First-principles data

Within PBE+D3, Si substituting for Ga (site 4 of 4) in Ga4TeSe3 (P3m1, no. 156) (25% Si doping) (remark: doubtful) is found to have a total magnetic moment per cell of 0.010 Bohr magnetons and a largest local spin magnetic moment μ_spin of 0.006 Bohr magnetons. Within GGA-PBEsol, a neutral Cd monovacancy in a sheet of cadmium dichloride (supercell of 36 atoms at an in-plane biaxial strain of +0.8%) is found to have a total magnetic moment per cell of 2 Bohr magnetons and a largest local spin magnetic moment μ_spin of 0.147 Bohr magnetons. A neutral N monovacancy (next to 3 Ga and 1 Sc) in Ga3ScAl2N6 (P31m, no. 157) (periodic cell with 36 atoms) was studied in GGA-PBE (remark: doubtful), where its total magnetic moment per cell equals 1 Bohr magnetons. Within GGA-PBE, a neutral Ga monovacancy in Sc2InGaO6 (R3, no. 146) (periodic cell with 40 atoms) is found to have a total magnetic moment per cell of 3 Bohr magnetons and a largest local spin magnetic moment μ_spin of 0.536 Bohr magnetons. As substituting for S (site 1 of 4) in WMoS2Se2 (P3m1, no. 156) (1 out of 12) was studied in r2SCAN+D3(BJ) (remark: doubtful), where its total magnetic moment per cell equals 0.205 Bohr magnetons and its largest local spin magnetic moment μ_spin equals 0.038 Bohr magnetons. Bi substituting for Te in Hg3Te2Br2 (I213) (1 in 8) was studied in GGA-PBE (remark: doubtful: the moment doesn't fit the electron count, so bands are partly filled on this k-mesh), where its total magnetic moment per cell equals 0.741 Bohr magnetons and its largest local spin magnetic moment μ_spin equals 0.104 Bohr magnetons. A neutral W-on-Se antisite (site 1 of 3) in W3MoSe6Te2 (P-6m2) (36-atom cell) was studied in HSE (remark: doubtful), where its total magnetic moment per cell equals 0.500 Bohr magnetons and its largest local spin magnetic moment μ_spin equals 0.240 Bohr magnetons. S substituting for Br in SiPBr (Ima2, no. 46) (1 out of 10) was studied in DFT-LDA, where its total magnetic moment per cell equals 1 Bohr magnetons and its largest local spin magnetic moment μ_spin equals 0.461 Bohr magnetons. Within GGA-PBEsol, a neutral Al monovacancy (site 3 of 3) in InGa2Al3N6 (P3m1, no. 156) (periodic cell with 36 atoms) (remark: doubtful: the moment doesn't fit the electron count, so bands are partly filled on this k-mesh) is found to have a total magnetic moment per cell of 2.75 Bohr magnetons and a largest local spin magnetic moment μ_spin of 0.422 Bohr magnetons. A neutral O monovacancy (2-fold site) in β-manganese(II) pyrovanadate (C2/m, no. 12) (periodic cell with 33 atoms) was studied in SCAN, where its total magnetic moment per cell equals 32 Bohr magnetons and its largest local spin magnetic moment μ_spin equals 4.373 Bohr magnetons. Within GGA-PBE, Nb substituting for Ti in zirconium titanate (P2_1, no. 4) (1 out of 4) is found to have a total magnetic moment per cell of 0.999 Bohr magnetons and a largest local spin magnetic moment μ_spin of 0.299 Bohr magnetons. A neutral Sr monovacancy (site 2 of 2) in Sr4MgZnN4 (Cmmm, no. 65) (periodic cell with 30 atoms) was studied in r²SCAN (remark: doubtful: the moment doesn't fit the electron count, so bands are partly filled on this k-mesh), where its total magnetic moment per cell equals 1.829 Bohr magnetons and its largest local spin magnetic moment μ_spin equals 0.347 Bohr magnetons. Within GGA-PBEsol, a neutral Sb monovacancy (site 2 of 2) in a sheet of GeSb2STe3 (periodic cell with 28 atoms) (remark: doubtful) is found to have a total magnetic moment per cell of 0.285 Bohr magnetons and a largest local spin magnetic moment μ_spin of 0.042 Bohr magnetons. A B substitutional in a sheet of carbon (1 out of 32) was studied in GGA-PBEsol (remark: doubtful), where its total magnetic moment per cell equals 0.500 Bohr magnetons. A neutral Sr monovacancy (site 1 of 3) in Sr3VMnO8 (R3m, no. 160) (periodic cell with 26 atoms) was studied in GGA-PBEsol (remark: doubtful: the moment doesn't fit the electron count, so bands are partly filled on this k-mesh), where its total magnetic moment per cell equals 2.124 Bohr magnetons and its largest local spin magnetic moment μ_spin equals 0.965 Bohr magnetons. Ag substituting for Mg (site 1 of 2) in Mg2CdSnO4 (Pm, no. 6) (1 out of 8) was studied in rev-vdW-DF2 (remark: doubtful: the moment doesn't fit the electron count, so bands are partly filled on this k-mesh), where its total magnetic moment per cell equals 0.508 Bohr magnetons and its largest local spin magnetic moment μ_spin equals 0.059 Bohr magnetons.